Calculated properties

| Crystal | Space group | Method | Result |
|---|---|---|---|
| C5H5ClCuN2O3 | C2/c, No. 15 | r2SCAN+rVV10 | site-averaged Cu spin moment (incl. induced contributions) 1 μB |
| MgNiO4Pt | Imma, No. 74 | r2SCAN+U | B/G ratio 2.95; longitudinal sound velocity vL 5.77 km s⁻¹; sound velocity vT (shear mode) 2.79 km s⁻¹; average elastic wave velocity vm 3.14 km s⁻¹; Debye temperature 419 K; minimal lattice thermal conductivity (k_min) 1.3 W/(m·K) |
| CeLaO2Te | I4mm, No. 107 | r²SCAN | avg. Bader charge (La) 2.01 e; avg. Bader charge (Ce) 1.99 e; avg. Bader charge (O) -1.35 e; avg. Bader charge (Te) -1.31 e |
| CsGa3Rb | I4/mmm, No. 139 | r²SCAN | valence-band hole effective mass within the ab plane 0.41 mₑ; mh* (∥ c) 8.8 mₑ |
| Cr2Se6Tl3Zr | C2/m, No. 12 | r2SCAN+rVV10 | main component Vzz of the EFG tensor at Cr -0.44 ×10²¹ V/m²; EFG asymmetry parameter η at the Cr site 0.21; unsigned quadrupole coupling constant (QCC) of Cr 1.61 MHz; highest Cr NQR frequency 0.810 MHz; main component Vzz of the EFG tensor at Zr 0.80 ×10²¹ V/m²; EFG asymmetry parameter η at the Zr site 0.64 |
| Ac2O2Se | P-3m1 | r²SCAN | energy separation between the two highest valence bands 0.00 eV |
| LuSbZr | I4/mmm, No. 139 | r²SCAN | mean Bader basin volume V_Bader of Lu 17.5 Å3; mean Bader basin volume V_Bader of Zr 19.9 Å3; mean Bader basin volume V_Bader of Sb 35.8 Å3 |
| BBaF6In | P1, No. 1 | r²SCAN | elastic modulus c11 52.7 GPa; elastic modulus c12 25.2 GPa; elastic modulus c13 17.9 GPa; elastic modulus c22 45.8 GPa; elastic modulus c23 19.9 GPa; elastic modulus c33 21.5 GPa |
| MgCd2UO6 | P21/c | r²SCAN | main component Vzz of the EFG tensor at Mg 0.42 ×10²¹ V/m²; EFG asymmetry parameter η at the Mg site 0.48; unsigned quadrupole coupling constant (QCC) of Mg 2.04 MHz; highest Mg NQR frequency 0.588 MHz; main component Vzz of the EFG tensor at Cd -7.45 ×10²¹ V/m²; EFG asymmetry parameter η at the Cd site 0.26 |
| Al4As4SeZn | R3m, No. 160 | HSE | computed minimum direct energy gap 2.48 eV; computed Eg^SOC 2.05 eV |
| Al3CoGe2Hf3 | P-62m, No. 189 | r²SCAN | density of states at the Fermi energy 0.37 per eV per atom |
| BaPd5Si2 | Immm, No. 71 | r²SCAN | mean Bader basin volume V_Bader of Ba 24.2 Å3; mean Bader basin volume V_Bader of Pd 19.0 Å3; mean Bader basin volume V_Bader of Si 12.5 Å3 |